We ran r2SCAN on AgCu2NbSe4 (space group P-42m) and found that its ρ_calc is 5.38 g/cm³, its E_compound − E_competing phases is -9 meV/atom and its atomisation energy per atom is 3.98 eV per atom. When olivine-type lithium zinc iodide is calculated with r²SCAN+rVV10, the ρ_calc is 4.49 g/cm³, the E_compound − E_competing phases is 1 meV/atom and the atomisation energy per atom is 2.60 eV per atom. We ran r²SCAN+rVV10 on NaAlSiTe4 (space group I222) and found that its ρ_calc is 4.28 g/cm³, its E_compound − E_competing phases is 8 meV/atom and its atomisation energy per atom is 3.32 eV per atom. We ran r2SCAN on Sc2WO6 (space group P-31m) and found that its ρ_calc is 6.05 g/cm³ and its atomisation energy per atom is 6.77 eV per atom. When LaIrSi2 (space group Cmcm) is calculated with r2SCAN, the ρ_calc is 8.26 g/cm³, the E_compound − E_competing phases is -5 meV/atom, the atomisation energy per atom is 6.11 eV per atom and the N(E_F) is 0.46 per eV per atom. Experimentally, NbSbO4 (Pna21) has a density of 5.68 g/cm³ (stibiocolumbite). When stibiocolumbite (NbSbO4) is calculated with r2SCAN, the ρ_calc is 5.66 g/cm³, the E_compound − E_competing phases is -32 meV/atom and the atomisation energy per atom is 5.69 eV per atom. We ran r²SCAN+rVV10 on BaCaMg4Bi4 (space group P2/m) and found that its ρ_calc is 5.79 g/cm³, its E_compound − E_competing phases is 12 meV/atom and its atomisation energy per atom is 2.92 eV per atom. When LiMgAgSn (space group F-43m) is calculated with r2SCAN, the ρ_calc is 5.73 g/cm³, the E_compound − E_competing phases is 48 meV/atom, the atomisation energy per atom is 2.60 eV per atom and the N(E_F) is 0.16 per eV per atom. Measurements on LuI3 (BiI3 type, R-3) find a density of 5.6 g/cm³ (single crystal). When LuI3 (space group P63/mmc) is calculated with r²SCAN+D4, the ρ_calc is 4.73 g/cm³ and the E_compound − E_competing phases is 124 meV/atom. We ran r2SCAN on ScIn2GaBr6 (space group Fm-3m) and found that its ρ_calc is 4.01 g/cm³, its E_compound − E_competing phases is 112 meV/atom and its atomisation energy per atom is 3.09 eV per atom. When RhBe2 (phase not stated) is measured, the density is 6.775 g/cm³ (X-ray density). When RhBe2 (space group Fd-3m) is calculated with r2SCAN, the ρ_calc is 7.00 g/cm³ and the N(E_F) is 0.422 per eV per atom. When CuGaGe2P4 (space group P-42c) is calculated with r2SCAN, the ρ_calc is 4.32 g/cm³, the E_compound − E_competing phases is -8 meV/atom and the atomisation energy per atom is 3.75 eV per atom.